| Crystal | System | Functional | Remark | Result |
|---|---|---|---|---|
| bare Ru(0001) | surface Ru atom (bonded to 9 Ru, and to O of the adsorbate; 0.1 Å above the adsorbate-free surface's top heavy atom; one of 3 alike) beside the adsorbed product of the step OMe* → O* + CH3* (earlier: OMe is adsorbed alone), coverage 0.99 per nm² | r2SCAN ΔSCF on r2SCAN+rVV10 geometries | the product may have lower forms | Fermi-referenced Ru 3d5/2 XPS binding energy calibrated to a single measured peak 279.98 eV; Ru 3d5/2 binding energy shift relative to the substrate peak -0.01 eV; Ru 3d5/2 CLS in the initial-state approximation, relative to the substrate peak 0.06 eV; Ru 3d5/2 core-level shift from the substrate line (final-state part only) -0.07 eV |
| bare RuAl(110) | surface Ru atom (bonded to 6 Al and 4 Ru, and to N of the adsorbate; level with the adsorbate-free surface's top heavy atom; one of 2 alike) beside intact adsorbed NH, coverage 1.00 per nm² | RPBE ΔSCF on r2SCAN+rVV10 geometries | its lab check passed, but had no case like this; its calibration, in a metal, may not carry over | Fermi-referenced Ru 3d5/2 XPS binding energy calibrated to a single measured peak 279.05 eV |